Simulation summary

wurtzite AlN (P63mc), silicon substitutional on aluminum next to a vacancy on the aluminum sublattice, charge -2, C1 symmetry; RPBE at r²SCAN's lattice; minimum Si-N bond distance at the defect site: 1.686 angstrom
bare GaAs (110) substrate, Si atom (bonded to N and 3 C; one of 2 alike) of intact adsorbed SiMe3(NHSiMe3), coverage 0.74 per nm²; r²SCAN+rVV10; Si-N bond distance: 1.83 angstrom; Si-C bond distance: 1.87 angstrom; height relative to the topmost heavy atom of the surface before adsorption: 2.6 angstrom